Simulation summary

crystal; symmetry; case; theory; result
Y2ZnAl; Fm-3m; Zn_Al^{×} defect, 32-atom host supercell; DFT-r2SCAN; density of states within about 0.4 eV of the Fermi level 0.597 states/eV per atom
CuGeAsS; R3m; (11-20)-oriented surface, film thickness 3.8 Å; SevenNet-0 (machine-learned potential); surface energy 0.3 J/m2